First-principles data

## amorphous In-Ga-Zn oxide (In:Ga:Zn = 3:2:1), Ga atom (bonded to 4 O; 3.46 Å from the defect) at an O vacancy (charge +2; the missing O was bonded to 2 In and 1 Ga; nearest metals In at 2.0 Å, In at 2.4 Å, Ga at 2.6 Å, Ga at 3.0 Å and Ga at 3.4 Å)
HSE06 on r2SCAN geometries results
remark: such values missed their lab check; a learned potential made the glass
⁷¹Ga quadrupolar coupling constant C_Q: 10.1 MHz

## amorphous InGaZnO4 of low density (5.53 g/cm³), O atom (bonded to 1 Ga and 2 Zn; 3.73 Å from the defect) at an O vacancy (charge +2; the missing O was bonded to 2 In and 1 Zn; nearest metals In at 2.2 Å, In at 2.4 Å, Zn at 2.6 Å, Zn at 3.7 Å and Zn at 3.7 Å)
HSE06 on r2SCAN geometries results
remark: such values missed their lab check; a learned potential made the glass
¹⁷O quadrupole coupling C_Q (eQV_zz/h): 5.40 MHz

## a-InGaO (In:Ga = 3:1), O atom (bonded to 4 In; 3.02 Å from the defect) at an O vacancy holding two H (charge +2; as one H on metal and a hydroxyl; the missing O was bonded to 2 In and 2 Ga; nearest metals Ga at 2.0 Å, In at 2.2 Å, Ga at 2.2 Å, In at 2.7 Å and Ga at 3.4 Å)
HSE06 on r2SCAN geometries results
remark: such values missed their lab check; a learned potential made the glass; the sign means little, as η is near 1
¹⁷O quadrupole coupling C_Q (eQV_zz/h): -1.93 MHz

## baddeleyite-type HfO$_2$, pair made of substitutional F on the O site and substitutional Al on the Hf site, charge +1, spin 1/2, on the O site with 3 Hf at a mean 2.08 Å, about C1 symmetry, nucleus: Al with 5 O at 1.84 to 2.00 Å, part of the defect, 2.91 Å from the atom with the most spin
PBEsol on HSE06 geometries results
remark: a lower, rearranged state exists; the isotropic part lacks core polarization
isotropic component of the aluminum-27 hyperfine interaction: -2.65 MHz
axial part b of the aluminum-27 hyperfine interaction (A∥ = A$_{iso}$ + 2b): 0.38 MHz